Simulation summary

PBE run on tetragonal BaSrRuO4 (space group I4mm), (001)-plane biaxial strain: -4.5% finished: theoretical energy band gap = 0.00 eV
RPBE run on trigonal ZnSnN2 (space group P3m1) finished: theoretical energy band gap = 0.00 eV